crystal & symmetry & method & remark & formation energy [eV per atom] & measured \\
\hline
SrCaPt2Cd & Imm2 & PBEsol & - & -0.72 & - \\
pyrite-type FeTe2 & - & PBE & - & -0.15 & FeTe2 (ε, Pnnm): formation enthalpy -17.3 kcal/mol (298 K) \\
CoNiAl5 & Cm & MACE-MPA-0 (machine-learned potential) & - & -0.23 & - \\
1T-PtSe2 & P-3m1 & LDA & doubtful: it includes the strain energy of another functional's geometry & -0.42 & - \\